First-principles data

Task: estimate the transition-state theory on optB88-vdW//r2SCAN+rVV10 result for the reaction [C6H6N]* + HfCpCl3 → Cl* + [C6H6N]Hf(C5H5)Cl2 (HfCpCl3 = trichloro(cyclopentadienyl)hafnium) at a full inhibitor layer of aniline (bound by aniline + OH* → C6H6N* + H2O; 4.2 per nm²) on amorphous HfO₂ film surface with an areal OH density of 6.7/nm² (1.19 nm² surface unit cell, gas-phase pressure of 10 Pa) (remark: not checked against measurements; one patch of a glass that a learned potential made; with estimated vibrations).
Answer: common logarithm of the net per-site reaction rate in s⁻¹ at 150 °C, competition from other reactions ignored -10.6, common logarithm of the net per-site reaction rate in s⁻¹ at 250 °C, competition from other reactions ignored -9.1 and common logarithm of the net per-site reaction rate in s⁻¹ at 350 °C, competition from other reactions ignored -8.1